DFT results

* Sn2OF5 in C2/m: r²SCAN (remark: without LO-TO splitting) highest optical phonon frequency at Γ 735 cm⁻¹
* CaAl2P2 in P63/mmc: r²SCAN electron Fröhlich coupling constant 0.483, binding energy of the electron polaron 21 meV, effective mass of the electron polaron 0.41 m_0, Frohlich coupling strength for holes 0.368, E_bind of the hole polaron 17 meV, hole polaron effective mass 0.28 m_0